Simulation summary

| Formula | Space group | System | Method | Result |
|---|---|---|---|---|
| 3R-AgGaO<sub>2</sub> | - | neutral point defect V<sub>Ga</sub>, Ga-rich growth conditions | DFT (r2SCAN) | formation energy before relaxation 10.00 eV |
| orthorhombic ordered Ga<sub>0.2</sub>Al<sub>0.8</sub>Sb(010) | No. 44 | outermost layer GaSb, subsurface AlSb, from the bulk band edges | hybrid DFT (HSE06) | CBM depth below vacuum 3.49 eV |
| monoclinic CaGe<sub>4</sub>O<sub>9</sub> | No. 5 | point defect V<sub>Ca</sub> | r2SCAN with HSE06 band edges | charge-state transition level (2+/1+) referenced to the VBM 0.92 eV; charge-state transition level (2+/1+) under the CBM 4.25 eV; charge-state transition level (1−/2−) referenced to the VBM 1.98 eV; charge-state transition level (1−/2−) under the CBM 3.19 eV |
| CsCl-type ScIr(100) | - | outermost layer half a plane of Ir, subsurface Sc | DFT (r2SCAN) | surface energy σ 2.29 J/m² |
| InGaAs2 | - | Na migration by the interstitial mechanism, ordered zinc-blende, charge +1 | hybrid DFT (HSE06) | diffusion barrier in the (0 0 1) plane 0.81 eV |
| Ca4Ru2O9 | P21/c | (001) surface, ending in O over O and O, from the bulk band edges | DFT (r2SCAN) | ionization potential 5.50 eV |
| cubic Cs<sub>2</sub>GeCl<sub>6</sub> | No. 225 | point defect Cl<sub>i</sub>, under the most favorable growth conditions for the defect | r2SCAN+rVV10 with HSE06 band edges | energy of formation for net charge +1 with the electron chemical potential at the VBM 0.46 eV; energy of formation for net charge 0 with the electron chemical potential at the VBM 2.64 eV; energy of formation for net charge -1 with the electron chemical potential at the VBM 4.46 eV |
| hexagonal NaNbS<sub>2</sub>(10-14) | No. 194 | outermost layer S, subsurface S and Na<sub>2</sub>Nb<sub>2</sub>, from the bulk band edges | DFT (r2SCAN) | CBM depth below vacuum 2.78 eV |